DFT results

According to HISS+SOC, Sc3Se2S2 (C2/m, #12) (+1% biaxial strain in the (001) plane) has a calculated band gap of 0.00 eV.
According to r²SCAN+D3(BJ), CsLiZnSe2 (I-4m2) has a formation energy of -1.29 eV/atom.